Simulation summary

Crystal  Symmetry  Method  Result
ordered SrSe0.5S0.5  P4/nmm  DFT-HSE06  calculated least direct gap 3.14 eV; calculated band gap with spin-orbit coupling 3.01 eV; calculated least direct gap with spin-orbit coupling 3.01 eV
C16H13BN2  P21  DFT-HSE06  calculated least direct gap 2.90 eV; calculated band gap with spin-orbit coupling 2.88 eV
C11H14N4O7  P-1  r2SCAN+rVV10  calculated least direct gap 2.14 eV
AuInZrS3  Cmcm  DFT-HSE06  calculated least direct gap 0.86 eV; calculated band gap with spin-orbit coupling 0.57 eV; calculated least direct gap with spin-orbit coupling 0.81 eV
FeBa2Cl6  P21/c  DFT-HSE06  calculated least direct gap 3.98 eV
PtRb2TeSe  Imm2  DFT-HSE06  calculated least direct gap 2.46 eV; calculated band gap with spin-orbit coupling 1.81 eV; calculated least direct gap with spin-orbit coupling 2.29 eV
Hf2Ba3O5S2  I4/mmm  DFT-HSE06  calculated least direct gap 3.77 eV; calculated band gap with spin-orbit coupling 3.62 eV; calculated least direct gap with spin-orbit coupling 3.62 eV
CuYBaS3  P21/m  DFT-HSE06  calculated least direct gap 1.70 eV; calculated band gap with spin-orbit coupling 1.69 eV